First-principles data

r2SCAN gives the inversion boundary (IDB* model) with (11-20) boundary plane in zinc monosulfide in P6_3mc (laterally translated relative to the ideal structure, repeat distance of 30 Å) (remark: not checked against measurements; a shift away from the gap comes only from the repetition) a calculated narrowing of the energy gap Eg of -0.016 eV, a ΔEv relative to the perfect crystal of 0.002 eV and an E_CBM − E_CBM(perfect crystal) of 0.018 eV.
RPBE//rev-vdW-DF2 gives an adlayer of CoCp on Co/Si-terminated CoSi(100) (lateral cell area: 1.56 nm²) (remark: not checked against measurements; a forced packing, past saturation) an average formation energy per adsorbate at a coverage of 5.1 nm⁻², relative to bulk Co and gas-phase CH4 and H2 of 7.73 eV.
HSE06 on r2SCAN geometries gives an O atom (bonded to 4 In; 2.82 Å from the defect) at an O vacancy holding one H (charge +1; as H on metal; the missing O was bonded to 2 In and 1 Ga; nearest metals Ga at 2.0 Å, In at 2.4 Å, In at 2.7 Å, In at 3.1 Å and In at 3.3 Å) in non-crystalline In–Ga–Zn oxide with [In]:[Ga]:[Zn] = 10:1:1 (remark: such values missed their lab check; a learned potential made the glass) a C_Q(¹⁷O) of -2.87 MHz.
r2SCAN+rVV10 predicts that polar orthorhombic (Pca21) HfO2 with Gd on 6.25% of the cation sites and F on 3.12% of the anion sites (stress-free, one quasi-random Hf30Gd2O62F2 cell, single domain, axis 1 the long one and 3 along the polarization as counted from fluorite) (remark: not checked against measurements) has a stiffness coefficient C11 of 385 GPa, a stiffness coefficient C22 of 403 GPa, a stiffness coefficient C33 of 395 GPa, a stiffness coefficient C23 of 134 GPa, a stiffness coefficient C13 of 117 GPa and a stiffness coefficient C12 of 153 GPa.
r2SCAN gives an O atom (bonded to 1 In, 2 Ga and 1 Zn; 3.96 Å from the defect) at interstitial H (charge -1; as H on metal; nearest metals Ga at 1.8 Å, Zn at 1.8 Å, Zn at 2.0 Å, Ga at 2.7 Å and In at 3.5 Å) in amorphous InGaZnO4 (cooled at 270 K/ps) (remark: such values missed their lab check; a learned potential made the glass; usually not the lowest form at this charge) a C_Q(¹⁷O) of -2.50 MHz and a quadrupolar asymmetry of 0.89.
HSE06 on r2SCAN+rVV10 geometries predicts that a polar o-phase (Pca21) HfO2 (101) film with 6 layers of metal ions and vacuum on both sides (polarization along c, 1 OH⁻ adsorbed on the positive surface and 1 H⁺ on the negative surface per 36 Å² cell) (remark: not checked against measurements) has an E_surf (mean of both faces, relative to the crystal and free H2O at 0 K) of 1.25 J/m2, an energy measured from the monoclinic (P21/c) bulk and a reservoir of free H2O at 0 K of 545.2 meV per cation, a ΔE_bulk of the parent phase relative to the m-phase (P21/c) of 72.4 meV per cation and an E_ads per charge pair put on the faces of the bare film by taking up H2O (negative if favourable) of -3.076 eV.
ωB97M-V//ωB97X-D3(BJ) predicts that cleavage of the SFCl–F bond in gas-phase SF2Cl (remark: not checked against measurements) has a bond dissociation energy (BDE) at 0 K of 2.10 eV.
transition-state theory on rev-vdW-DF2//r2SCAN+rVV10 predicts that the reaction GeH4(g) → GeH3* + H* (dissociative adsorption) at two neighbouring top atoms (bare Si and bare Si) on Si(111) surface with all other surface sites capped by H (lateral cell area of 1.15 nm²) (remark: r2SCAN+rVV10 missed its lab check on barriers) has a log₁₀ of the rate of crossing the barrier from the gas, per free site, in s⁻¹, at p = 1 Torr and T = 600 °C of 4.5, a log₁₀ of the rate of crossing the barrier from the gas, per free site, in s⁻¹, at p = 1 Torr and T = 800 °C of 4.3, a log₁₀ of the rate of crossing the barrier from the gas, per free site, in s⁻¹, at p = 1 Torr and T = 1000 °C of 4.2, a base-10 logarithm of the rate constant (s⁻¹) at 400 °C, with the adsorbed state as the initial state of 10.8, a base-10 logarithm of the rate constant (s⁻¹) at 600 °C, with the adsorbed state as the initial state of 11.0 and a base-10 logarithm of the rate constant (s⁻¹) at 800 °C, with the adsorbed state as the initial state of 11.1.
B2GP-PLYP-D3(BJ)//ωB97X-D3(BJ) predicts that the dissociation of an isolated GaBr2I molecule into GaBr2 and I⁻ upon capture of a free electron (remark: not checked against measurements) has a thermochemical threshold Eth(0 K) of -0.03 eV.
PBEsol gives the band of the O-H stretch of hydrogen-bonded OH bonded to Si (the lower in wavenumber of 2 such; one mode per cell) at the reacting site before the step O-H* + SiH3(NiPr2) → O-SiH3* + HNiPr2 on amorphous SiO2 with a surface OH density of 4.1 nm⁻² (A_cell = 1.5 nm²) (remark: such values missed their lab check in r2SCAN+rVV10; one small patch, and a learned potential made the glass) a ν̃_harm of 3269 cm^-1.
PBEsol ΔSCF on r2SCAN+rVV10 geometries gives a surface Si atom (bonded to 3 C, and to O of the adsorbate; 0.1 Å below the adsorbate-free surface's top heavy atom) beside reacted RuO4 (split into ORu (on C and Si) and 3 × OH (with H from the slab, on Si)) on 4H-SiC(0001), with one H on each top Si atom (coverage 1.02 per nm²) (remark: its lab check passed, but had no case like this; other products may be lower) a Si 2p3/2 binding energy (referenced to the vacuum level of the adsorbate-free surface, calibrated to one measured line) of 106.13 eV and a Si 2p3/2 chemical shift referenced to the substrate's own Si 2p3/2 line of 0.55 eV.
PBE0-D3(BJ)/SMD//B3LYP-D4 predicts that the aqueous cleavage of the Ti-N bond of Ti(OOH)(OH)2-NHTi(OH)3 (a cluster model of titanium nitride in peroxide) by H3PO4 (3 additional explicit water molecules, 1 M etchant, pathway in which the metal first binds the incoming group) (remark: this method missed its lab check; the metal has fewer neighbors than in many solids, so may react far more easily than its film; the metal may hold too few waters; ωB97M-V's barriers on metals are below measured ones; forms with a further bridge, which can be much lower, were left out) has a ΔG‡(25 °C, largest rise from reactants or any earlier minimum) of 41.8 kJ/mol and a log₁₀(k_TST/s⁻¹) per bond (25 °C, [etchant] = 1 M) of 5.5.
ωB97M-V//PBE0-D3(BJ) predicts that the gas-phase reaction AlHMe2 → AlMe + CH4 (remark: not checked against measurements) has a reaction enthalpy change, ΔH_rxn (298 K) of 100.4 kJ/mol, a free energy change ΔG for the reaction at 298 K, 1 bar of 68 kJ/mol, a free energy change ΔG for the reaction at 500 K, 1 bar of 44 kJ/mol and a free energy change ΔG for the reaction at 700 K, 1 bar of 21 kJ/mol.
rev-vdW-DF2 predicts that the elementary step CH3N(CH)CH3* → CH3N(C)CH3* + H* at the Al/Rh-terminated (110) surface of RhAl (remark: not checked against measurements) has a reaction energy E_rxn, non-interacting separate adsorbates of -0.45 eV.
r2SCAN+rVV10 predicts that the 180° domain boundary on (10-10) in wurtzite GaN (IDB* zigzag inversion domain boundary, +3% biaxial strain perpendicular to the c axis) (remark: not checked against measurements; small changes of the gap are unreliable) has a calculated VBM–CBM gap (of a single domain, on the supercell's k-mesh) of 1.98 eV, a calculated VBM–CBM gap (with the walls, on the supercell's k-mesh) of 1.94 eV, a VBM energy measured from the VBM of a single domain of 0.04 eV and a CBM relative to the single-domain CBM of 0.00 eV.
r2SCAN+rVV10 predicts that the reaction Ni* + 2 Cl* + 2 CH3OH(g) → Ni vacancy + Ni(OCH3)2(g) + 2 HCl(g) at a top Ni atom (originally bonded to 5 Cl) on (10-14) NiCl2 surface (A = 1.44 nm² per surface cell) (remark: this method missed its lab check on which materials etch) has a total reaction energy per atom removed of 4.83 eV.
RPBE//rev-vdW-DF2 predicts that the reaction Al(CH2CHCH2)(CH3)* → Al(CH2CHCH2)* + CH3* on Al/Co-terminated CoAl(110) has a forward barrier Ea,fwd, referenced to the adsorbed reactant of 1.13 eV.
ωB97X-D3(BJ) predicts that gaseous SiHF2SiCl3 has a μ of 1.07 D.
ωB97M-V/SMD//B3LYP-D4 predicts that the aqueous hydrolysis of the Si-O bond of Si(NHSiH3)2(OH)-OSiH3 (SiON cluster model) assisted by H3PO4 (extra explicit waters: 3, etchant: 1 M, mechanism: associative) (remark: this method missed its lab check; in ωB97M-V/SMD it lies below a neighboring minimum, so is no barrier from that side) has a ΔG(separated reactants → TS2) at 25 °C (H transfer) of 33.3 kJ/mol and a G(TS3, H transfer) − G(isolated reactants) at 25 °C of 52.5 kJ/mol.
PBEsol predicts that Pt/AlN(10-10) (single adatom, bare surface) (without surface reaction) (remark: the same calculation in r2SCAN+rVV10 missed its lab check; the program warned about an electronic state) has an adsorption energy relative to the isolated gas-phase atom (positive = exothermic) of 4.47 eV.
PBE0-D3(BJ)//ωB97X-D3(BJ) gives the gas-phase dissociation SiH2(NEtMe) → SiH(NEtMe) + H (remark: not checked against measurements) a bond dissociation energy (BDE) at 0 K of 2.22 eV.
RPBE//rev-vdW-DF2 predicts that the reaction cyclo[CCHCHCHCH]* → cyclo[CCHCCHCH]* + H* on N-terminated ε-TaN(10-11) (remark: not checked against measurements) has a reaction energy E_rxn, non-interacting separate adsorbates of 0.44 eV.
LC-ωPBE-D3(BJ)/SMD//B3LYP-D4 predicts that the aqueous cleavage of the Si-O bond of Si(OH)2F-OSiH3 (a cluster model of SiO2) by HF with HCl (3 further explicit waters, etchant at 1 mol/L, its parts already together, associative path) (remark: this method missed its lab check; in ωB97M-V/SMD it lies below a neighboring minimum, so is no barrier from that side) has a Gibbs free energy change from the isolated reactants to transition state 3 (silicon–oxygen bond scission) at 25 °C of 39.0 kJ/mol.
r2SCAN+rVV10 gives a shorted capacitor of tetragonal (P4mm) BaTiO3 (001) between Ir-ended IrAl(001) electrodes (17 cation planes thick, ending in TiO2, CsCl-type IrAl strained to fit the film, abrupt single-domain model) (remark: not checked against measurements; the electrode is strained by up to 6.2%; carriers spilled into the film in r2SCAN+rVV10, so barriers and fields reflect a pinned band edge, not the interface) an out-of-plane electric field in the film (negative when opposite to the polarization) of -1.7 MV/cm.
HSE06+rVV10 on r2SCAN+rVV10 geometries gives Al single atom + 2 V_S (adjacent, both top layer) in free-standing 1H-MoS2 monolayer (remark: not checked against measurements) a penetration barrier from above, relative to the landing site of 2.65 eV and a through-sheet diffusion barrier from below, starting at the landing site of 2.11 eV.
ωB97M-V//ωB97X-D3(BJ) predicts that gaseous Zr(NMe2)(OH)2 (name: (dimethylamido)dihydroxozirconium) has a cation relaxation energy (E_relaxed − E_neutral geometry) of -0.16 eV.
r2SCAN gives a Si vacancy near the interface of SiO2 on Si(001) under 1.5% biaxial tension (2.1 Å into the Si from interface 1, at a site bonded to 4 Si) (remark: one site in one model; the defect moves or rebonds away from this site; includes a wider rearrangement of the stack; the same calculation in HSE06 missed its lab check) an effective correlation energy U for defect charge q = +1 of -0.06 eV.
CCSD(T)//ωB97X-D3(BJ) gives the gas-phase dissociative electron attachment e⁻ + NbF → Nb⁻ + F (remark: not checked against measurements; an atom's spin-orbit lowering may be too small) a thermochemical threshold Eth(0 K) of 5.05 eV.
r2SCAN+rVV10 predicts that the reaction As-As + H2O → As-OH + H-As of one molecule with one As-As bond in amorphous As2Se3 (at one 2.57 Å bond picked for a low transition state and for a low product, with the attacked As bonded to 2 Se and 1 As, and the leaving As to 2 Se and 1 As at angles of 97° and 98° to the bond, in the product) (remark: a learned potential made the glass) has a distance of the leaving As from the As under attack of 4.01 Å, a distance of the molecule's oxygen atom from the attacked arsenic atom of 1.82 Å, a separation between the incoming molecule's O and the transferred H of 4.41 Å and a separation between the departing arsenic and the hydrogen being transferred of 1.53 Å.
r2SCAN+rVV10 gives the reaction Si-O + NH3 → Si-NH2 + H-O of one molecule with one Si-O bond in amorphous-phase MgSiO3 (for cleavage of one typical 1.61 Å bond between the Si under attack (bound to 4 O) and the departing O (bound to 1 Si and 3 Mg, at 82°, 99° and 113° to that bond)) (remark: a learned potential made the glass; other bonds change too) a ΔE_ZPE (free gas + empty glass → pre-reactive complex) of 0.17 eV.
optB88-vdW//r2SCAN+rVV10 predicts that the reaction C5H7O2* + H2O → Hacac + OH* at a full inhibitor layer of acetylacetone (enol) (bound by Hacac + OH* → C5H7O2* + H2O; 2.8 per nm²) on native copper oxide modeled as Cu2O(100) with 5.6 bridging OH nm⁻² (slab cell with a surface area of 1.43 nm²) (remark: r2SCAN+rVV10 missed its lab check on layers' densities and losses; a higher saddle may lie on the way; the saddle covers only part of the step; the top comes before the co-reactant splits) has an activation barrier relative to the adsorbed state of 0.96 eV and a TS energy relative to separated reactants of 0.46 eV.
ωB97M-V with measured sublimation enthalpies predicts that the reaction Ir(acac)3(g) + 9/2 CH3OH(g) → Ir(s) + 6 CH3CHO(g) + 3/2 C2H4(g) + 9/2 HCHO(g) (acac: acetylacetonate) (remark: this method missed its lab check) has a change in enthalpy on reaction, ΔH, at 298 K of 5.92 eV.